Computed values

Formula, Symmetry, Case, Theory, Remark, E_form [eV per atom]
Ti2Pt2NiCuAl2, "P-4m2, No. 115", -, HSE06, -, -0.86
SrMg2AsP, "P3m1, No. 156", (1+1) SL, LDA, doubtful: it includes the strain energy of another functional's geometry, -1.00
Li3HF2, "P-3m1, No. 164", -, LDA, -, -2.29
In2Ga3P3Se3, Pmm2, -, AM05, doubtful: it includes the strain energy of another functional's geometry, -0.43